Calculated properties

Within r2SCAN+rVV10, Tl2HgSe4 in I-4 is found to have a mean atomic volume of 29.3 A^3/atom.
orthorhombic Cu4Ge4U3 in Immm, No. 71 was studied in r2SCAN, where its mean atomic volume equals 18.1 A^3/atom.
Within PBE, cubic Rh2Si in Fm-3m, No. 225 is found to have a mean atomic volume of 14.7 A^3/atom.
Within r2SCAN, hexagonal B2Ca5Pd9Tl2 in P-6m2, No. 187 is found to have a mean atomic volume of 18.4 A^3/atom.
monoclinic RbSe4SnV in P2_1, No. 4 was studied in r2SCAN+rVV10, where its mean atomic volume equals 30.3 A^3/atom.
trigonal ordered CdTe0.5Se0.5 in P3m1, No. 156 was studied in rev-vdW-DF2, where its mean atomic volume equals 32.1 A^3/atom.
Within r2SCAN, monoclinic Mo6Te8Tl5 in Pm, No. 6 (NM calculation) is found to have a mean atomic volume of 31.0 A^3/atom.
Within r2SCAN+rVV10, YO(OH) in Pm is found to have a mean atomic volume of 10.8 A^3/atom.